- AlB2-type magnesium diboride in P6/mmm, no. 191: MGGAC calculated band gap 0.00 eV; vs observed: band gap = 0 eV (a metal, no gap)
- ZnTl3AsSe4 in P1: DFT-PBEsol (remark: doubtful: the gap is so narrow that the bands may be crossed or inverted) calculated band gap 0.08 eV
- Ag₂CuSn₄ in C2/m, no. 12: DFT-PBEsol calculated band gap 0.00 eV
- Hf2TaSe6 in R-3, +0.8% biaxial strain in the (0001) plane: HSE06+D3(BJ) calculated band gap 0.00 eV
- Sb2Ga2SSe5 in P-3m1, -0.5% uniaxial strain along [11-20]: HSE06+D3(BJ) calculated band gap 0.00 eV
- C₁₁H₁₇NSe₃ in P1, no. 1: GW (G0W0@r2SCAN) calculated band gap 5.10 eV
- ordered In₀.₂₅Al₀.₇₅As₀.₅P₀.₅ in P3m1, no. 156, uniaxial [112̄0] strain of -1.5%, laterally clamped: DFT (LDA) calculated band gap 1.34 eV
- Sc5Bi4S in I4/mmm: DFT-HSE06 calculated band gap 0.00 eV
- BrCaCsO₆Sr in R3, no. 146, in the CsSrCaO₆I lattice: DFT-HSE06 calculated band gap 3.21 eV
- stannous selenide in I4/m, no. 87, (001) in-plane biaxial strain of +1.6%, no out-of-plane cell relaxation: DFT-HSE06 calculated band gap 1.79 eV; vs observed: unstrained SnSe (orthorhombic distorted rock salt): band gap = 0.9 eV (300 K, indirect)
- Ge₃Ta₅Ti in R3, no. 146, ε_biax = +0.8% in the (0001) plane: HISS calculated band gap 0.00 eV
- C₄H₁₀Br₂CuN₁₀ in P1̄, no. 2: r2SCAN+D3(BJ) (remark: doubtful: two programs disagree under rVV10) calculated band gap 1.34 eV
- Li₃NaO₄Pt in P1, no. 1: DFT-PBEsol calculated band gap 0.00 eV
- 2H-YCuO2 in P63/mmc: DFT-HSE06 calculated band gap 3.99 eV; vs observed: YCuO2 (phase not stated): optical gap = 3.5 eV
- Cd3BeS2Te2 in Pm, +0.75% biaxial strain in the (001) plane: LC-ωPBE calculated band gap 6.11 eV
- CdLa₂Si₂ in C2/m, no. 12: MS0 calculated band gap 0.00 eV
- LaMgNi₂Sb₂ in P3̄m1, no. 164: DFT-HSE06 calculated band gap 0.00 eV
- Ag₂C₂O₆Zn in P3̄, no. 147: DFT-HSE06 calculated band gap 3.44 eV
- triclinic magnesium pyrovanadate, uniaxial [010] strain of +1%, laterally clamped: r2SCAN+rVV10 calculated band gap 3.09 eV
- AlW₅ in C2/m, no. 12: BEEF-vdW calculated band gap 0.00 eV
- In2Ga3As2Sb3 in Imm2: DFT-HSE06 calculated band gap 0.30 eV
- BaHfSe₃ in P6₃/mmc, no. 194, in the BaTiSe₃ lattice: DFT-r2SCAN calculated band gap 0.00 eV
- PdTa₃ in Cmcm, no. 63: DFT-HSE06 calculated band gap 0.00 eV
- silver tetrathioarsenate in Pmn2₁, no. 31, at 0.5 gigapascals: DFT-r2SCAN calculated band gap 1.00 eV